First-principles data

## AuCu3-type lanthanum tristannide
PBE results
remark: doubtful
near-Fermi-level density of states (DOS, window half-width ≈ 0.2 eV): 0.619 states/eV per atom
mean carrier speed at the Fermi energy: 5.940 10⁵ m/s

## SnZrS2Te2, 2D sheet, +0.75% equibiaxial in-plane strain
WC results
near-Fermi-level density of states (DOS, window half-width ≈ 0.2 eV): 0.273 states/eV per atom
strain energy: 0.997 meV per atom
average in-plane stress (tensile positive): 0.527 N/m

## ZrTiSi2 (P2_1/m), under biaxial strain of +1% in the (100) plane
PBE results
near-Fermi-level density of states (DOS, window half-width ≈ 0.2 eV): 0.302 states/eV per atom
strain energy: 3.018 meV per atom
mean in-plane stress σ∥ (positive = tensile): 2.876 GPa

## AuInHf2O6 (P4/mmm)
PBE results
remark: doubtful
near-Fermi-level density of states (DOS, window half-width ≈ 0.2 eV): 0.250 states/eV per atom

## Cr2P (dichromium phosphide) (I4_1/amd)
PBE results
remark: doubtful: the average over energy may be far from the value at the Fermi level itself, and can even change the other way
near-Fermi-level density of states (DOS, window half-width ≈ 0.2 eV): 1.316 states/eV per atom

## hcp Hf (P63/mmc)
PBEsol results
near-Fermi-level density of states (DOS, window half-width ≈ 0.2 eV): 0.793 states/eV per atom
mean carrier speed at the Fermi energy: 3.961 10⁵ m/s
intraband plasma frequency ωp (isotropic average): 4.246 eV
basal-plane Drude plasma energy ħω_p: 4.158 eV
Drude plasma frequency for light polarized along c: 4.415 eV
bulk resistivity × MFP, directional mean: 13.60 10⁻¹⁶ Ω m²

## AgMoO3 (Pm-3m)
WC results
near-Fermi-level density of states (DOS, window half-width ≈ 0.2 eV): 0.234 states/eV per atom

## Cu3Se2 (P-42_1m)
r2SCAN results
near-Fermi-level density of states (DOS, window half-width ≈ 0.2 eV): 0.842 states/eV per atom

## LiAu2 (P-3m1), under biaxial strain of +1.2% in the (0001) plane
PBE results
near-Fermi-level density of states (DOS, window half-width ≈ 0.2 eV): 0.255 states/eV per atom
mean carrier speed at the Fermi energy: 11.87 10⁵ m/s

## AuO2F6 (P-1), -3% uniaxial strain along [100], other dimensions held
rev-vdW-DF2 results
remark: doubtful: the average over energy may be far from the value at the Fermi level itself, and can even change the other way
near-Fermi-level density of states (DOS, window half-width ≈ 0.2 eV): 0.955 states/eV per atom

## GePb2C2Sn (P3m1)
rSCAN results
near-Fermi-level density of states (DOS, window half-width ≈ 0.2 eV): 0.195 states/eV per atom

## TaNbMo6 (P4/mmm), with the lattice vectors of TaNbCo6
PW91 results
near-Fermi-level density of states (DOS, window half-width ≈ 0.2 eV): 0.817 states/eV per atom

## MnNi2SnS6 (Cm), under biaxial strain of +3% in the (001) plane, other dimensions fixed
LDA results
near-Fermi-level density of states (DOS, window half-width ≈ 0.2 eV): 0.543 states/eV per atom

## Ni3Cu3Sn2 (Pm), +2% uniaxial strain along [100]
rev-vdW-DF2 results
near-Fermi-level density of states (DOS, window half-width ≈ 0.2 eV): 0.509 states/eV per atom

## Cu2AsBr (P3m1)
r2SCAN results
near-Fermi-level density of states (DOS, window half-width ≈ 0.2 eV): 0.291 states/eV per atom
mean carrier speed at the Fermi energy: 5.862 10⁵ m/s

## Ce2GaSb4As (I4mm)
MS2 results
near-Fermi-level density of states (DOS, window half-width ≈ 0.2 eV): 0.868 states/eV per atom